Q: What does r2SCAN shifted to the HSE06 gap with spin–orbit coupling give for Pb2Ir2O7 (Fd-3m)?
A: The refractive index at long wavelengths is 5.47, the electronic permittivity is 30.0, the refractive index at 589 nm is 1.58, the onset of direct absorption at 1 per μm is 0.69 eV, the calculated onset above band gap is 0.15 eV and the onset of direct absorption at 10 per μm is 0.74 eV.